Computed values

the asymmetric 35.4° grain boundary (1 -4 1)/(-11 -4 5) (Σ27) in L12 Al3Sc was studied in PBEsol (remark: not checked against measurements), where its GB energy equals 1.16 J/m².
The reaction Si-H* + Si3H8 → Si-SiH(SiH3)2* + H2 on Si(100)-(2×1), with one H on each dimer atom (1.18 nm² cell) was studied in HSE06-D3(BJ)//r2SCAN+rVV10 (remark: r2SCAN+rVV10 missed its lab check on barriers), where its activation energy E<sub>a</sub> referenced to the adsorbed state equals 2.26 eV and its E<sub>TS</sub> relative to the separated reactants equals 1.59 eV.
Within r2SCAN + Landauer transport, the (21-34) twin boundary in hcp Ti (remark: this method missed its lab check) is found to have a RA of the spin-up channel alone of 4.10 fΩ m² and a spin-down RA product of 4.82 fΩ m².
The initial uptake of methoxo(methyl)bis(methylcyclopentadienyl)hafnium after the inhibitor 3-hexyne (100 Pa; a full layer wherever it stays) on bare Cu(111) surface relative to amorphous HfO<sub>2</sub> with 6.7 OH nm⁻² (precursor pressure at the surface 10 Pa) was studied in transition-state theory on rev-vdW-DF2//r2SCAN+rVV10 (no better than guessing on published processes) (remark: this method missed its lab check on sticking probabilities; first steps on ideal surfaces, not a film's selectivity; one patch of a glass that a learned potential made; the limits are for a further step that takes 1 s or no time; this approach missed its lab check on selectivity; uptake on Cu(111) is rough; uptake on HfO2 may be too low), where its lower bound on log10(r<sub>uptake</sub> on Cu(111) / r<sub>uptake</sub> on HfO<sub>2</sub>) at 150 °C equals -7.8, its lower bound on log10(r<sub>uptake</sub> on Cu(111) / r<sub>uptake</sub> on HfO<sub>2</sub>) at 350 °C equals -5.3, its upper limit of log10(R_Cu(111)/R_HfO<sub>2</sub>) for uptake at 150 °C equals 0.4 and its upper limit of log10(R_Cu(111)/R_HfO<sub>2</sub>) for uptake at 350 °C equals 0.3.
Within optB88-vdW//rev-vdW-DF2, BOC(CF<sub>3</sub>)(CHC(CF<sub>3</sub>)(O))* dissociation to B* + hfac* on the (111) facet of rhodium (hfac: hexafluoroacetylacetonate) (remark: not checked against measurements) is found to have a surface reaction energy ΔE, each adsorbate in its own cell of 0.93 eV.
Within r2SCAN+rVV10 on r2SCAN geometries, the recoil ejection of Ge from the surface of clean Ge(100)-p(2×2) with buckled dimers (kick along the outward normal to the Ge atom, which has 4 Ge-Ge bonds to the surface and lies 1.62 Å below the highest atom, 1.28 nm² cell at 0 K) (remark: the same calculation in r2SCAN missed its lab check on differences between elements' cohesive energies) is found to have an unrelaxed binding energy of Ge (cost of removal as a neutral atom, all atoms fixed) of 6.79 eV.
Within ωB97X-D3(BJ), gaseous Ir(CO)2 (name: dicarbonyliridium) is found to have a ZPVE of 0.437 eV, a lowest harmonic vibrational frequency of 51 1/cm and a highest harmonic frequency of 2237 1/cm.
Within rev-vdW-DF2, the loss of one Cl atom from adsorbed SiHCl<sub>3</sub> to the Ru(0001) surface, leaving SiHCl<sub>2</sub>* and Cl* (remark: not checked against measurements) is found to have a surface reaction energy ΔE, each adsorbate in its own cell of -2.79 eV.